AlCa11P9 [Iba2] by r2SCAN -> ⟨q_Bader⟩(Ca) 1.41 e, ⟨q_Bader⟩(Al) 2.01 e, ⟨q_Bader⟩(P) -1.94 e
Cu2Si [Immm] by r2SCAN -> ⟨q_Bader⟩(Cu) -0.02 e, ⟨q_Bader⟩(Si) 0.04 e
Au10LaZn2 [Fmmm] by r2SCAN -> ⟨q_Bader⟩(La) 1.81 e, ⟨q_Bader⟩(Au) -0.30 e, ⟨q_Bader⟩(Zn) 0.60 e
CuFeLaNi3 [P-6m2] by r2SCAN -> ⟨q_Bader⟩(La) 1.44 e, ⟨q_Bader⟩(Fe) 0.14 e, ⟨q_Bader⟩(Ni) -0.43 e, ⟨q_Bader⟩(Cu) -0.29 e
CsCuHgS2 [P2/c] by r2SCAN+rVV10 -> ⟨q_Bader⟩(Cs) 0.82 e, ⟨q_Bader⟩(Cu) 0.38 e, ⟨q_Bader⟩(Hg) 0.48 e, ⟨q_Bader⟩(S) -0.84 e
O7Te2Zn2 [P1] by r2SCAN -> ⟨q_Bader⟩(Zn) 1.41 e, ⟨q_Bader⟩(Te) 2.87 e, ⟨q_Bader⟩(O) -1.22 e
Re4Si7 [Cm] by r2SCAN -> ⟨q_Bader⟩(Re) -0.73 e, ⟨q_Bader⟩(Si) 0.42 e
Cl3LiV [C2/m] by r2SCAN+U -> ⟨q_Bader⟩(Li) 0.90 e, ⟨q_Bader⟩(V) 1.46 e, ⟨q_Bader⟩(Cl) -0.79 e
ordered HgSe0.25S0.75 [Pmn21] by r2SCAN+rVV10 -> ⟨q_Bader⟩(Hg) 0.56 e, ⟨q_Bader⟩(Se) -0.45 e, ⟨q_Bader⟩(S) -0.59 e
AlTi2W [P4/mmm] by r2SCAN -> ⟨q_Bader⟩(Ti) 1.10 e, ⟨q_Bader⟩(W) -1.54 e, ⟨q_Bader⟩(Al) -0.66 e
Ir3MnV2 [Cmmm] by r2SCAN -> ⟨q_Bader⟩(V) 1.25 e, ⟨q_Bader⟩(Mn) 0.78 e, ⟨q_Bader⟩(Ir) -1.09 e
Br8Na3PdTl3 [C2/m] by r2SCAN+rVV10 -> ⟨q_Bader⟩(Na) 0.87 e, ⟨q_Bader⟩(Tl) 0.68 e, ⟨q_Bader⟩(Pd) 0.49 e, ⟨q_Bader⟩(Br) -0.64 e
N4ScTaTi2 [P2/m] by r2SCAN -> ⟨q_Bader⟩(Sc) 1.76 e, ⟨q_Bader⟩(Ti) 1.81 e, ⟨q_Bader⟩(Ta) 2.11 e, ⟨q_Bader⟩(N) -1.87 e
Tm3Sb [P42/n] by r2SCAN+rVV10 -> ⟨q_Bader⟩(Tm) 0.73 e, ⟨q_Bader⟩(Sb) -2.18 e
Be2CsO10P3 [C2/c] by r2SCAN -> ⟨q_Bader⟩(Cs) 0.93 e, ⟨q_Bader⟩(Be) 1.78 e, ⟨q_Bader⟩(P) 3.89 e, ⟨q_Bader⟩(O) -1.61 e
HfTe2 [P63mc] by r2SCAN+rVV10 -> ⟨q_Bader⟩(Hf) 1.82 e, ⟨q_Bader⟩(Te) -0.91 e
EuHO12P4 [P-1] by r2SCAN -> ⟨q_Bader⟩(Eu) 2.31 e, ⟨q_Bader⟩(H) 0.68 e, ⟨q_Bader⟩(P) 3.89 e, ⟨q_Bader⟩(O) -1.55 e
AsFeRh [P21/m] by r2SCAN -> ⟨q_Bader⟩(Fe) 0.43 e, ⟨q_Bader⟩(Rh) -0.11 e, ⟨q_Bader⟩(As) -0.32 e
CrEr3S6 [Pnnm] by r2SCAN -> ⟨q_Bader⟩(Er) 1.96 e, ⟨q_Bader⟩(Cr) 1.42 e, ⟨q_Bader⟩(S) -1.22 e
CdGa2Li8 [R-3m] by r2SCAN -> ⟨q_Bader⟩(Li) 0.84 e, ⟨q_Bader⟩(Cd) -2.36 e, ⟨q_Bader⟩(Ga) -2.18 e
CuScZn2 [Cmcm] by r2SCAN -> ⟨q_Bader⟩(Sc) 1.55 e, ⟨q_Bader⟩(Cu) -0.79 e, ⟨q_Bader⟩(Zn) -0.38 e
C10H10N12O2Zn [P21/c] by r2SCAN+rVV10 -> ⟨q_Bader⟩(Zn) 1.37 e, ⟨q_Bader⟩(C) 0.67 e, ⟨q_Bader⟩(O) -1.27 e, ⟨q_Bader⟩(N) -0.73 e, ⟨q_Bader⟩(H) 0.32 e
Ba2Pd6BiTe [C2/m] by r2SCAN+rVV10 -> ⟨q_Bader⟩(Ba) 1.35 e, ⟨q_Bader⟩(Pd) -0.42 e, ⟨q_Bader⟩(Bi) 0.01 e, ⟨q_Bader⟩(Te) -0.17 e
Rb4Se10U3 [I4/mmm] by r2SCAN+rVV10 -> ⟨q_Bader⟩(Rb) 0.84 e, ⟨q_Bader⟩(U) 1.97 e, ⟨q_Bader⟩(Se) -0.93 e
Mg3ZrPt4 [Pmma] by r2SCAN -> ⟨q_Bader⟩(Mg) 1.62 e, ⟨q_Bader⟩(Zr) 1.81 e, ⟨q_Bader⟩(Pt) -1.67 e
Ag2Ba3Sn2 [C2/m] by r2SCAN -> ⟨q_Bader⟩(Ba) 1.23 e, ⟨q_Bader⟩(Ag) -0.66 e, ⟨q_Bader⟩(Sn) -1.18 e
CaIn3MgRh [Pmma] by r2SCAN -> ⟨q_Bader⟩(Ca) 1.36 e, ⟨q_Bader⟩(Mg) 1.53 e, ⟨q_Bader⟩(Rh) -1.61 e, ⟨q_Bader⟩(In) -0.43 e
Cl3Eu3LiO4Si [Pmna] by r2SCAN -> ⟨q_Bader⟩(Li) 0.91 e, ⟨q_Bader⟩(Eu) 1.61 e, ⟨q_Bader⟩(Si) 3.29 e, ⟨q_Bader⟩(O) -1.62 e, ⟨q_Bader⟩(Cl) -0.84 e
C10H18N2O3 [P21] by r2SCAN+rVV10 -> ⟨q_Bader⟩(C) 0.40 e, ⟨q_Bader⟩(H) 0.06 e, ⟨q_Bader⟩(O) -1.15 e, ⟨q_Bader⟩(N) -0.83 e
CaGaPt [P63/mmc] by r2SCAN -> ⟨q_Bader⟩(Ca) 1.42 e, ⟨q_Bader⟩(Pt) -1.57 e, ⟨q_Bader⟩(Ga) 0.15 e
Ba3Zn4 [Cmcm] by r2SCAN -> ⟨q_Bader⟩(Ba) 1.01 e, ⟨q_Bader⟩(Zn) -0.76 e
β-CaGe2 by r2SCAN -> ⟨q_Bader⟩(Ca) 1.38 e, ⟨q_Bader⟩(Ge) -0.69 e